Calculated properties

## zinc blende BP [F4̄3m], Li_B defect, chemical potentials referenced to the elemental phases
rev-vdW-DF2 with HSE06 band edges results
remark: not checked against measurements
formation energy with the Fermi level at midgap: 3.55 eV
preferred defect charge q with the electron chemical potential at mid-gap: -1 e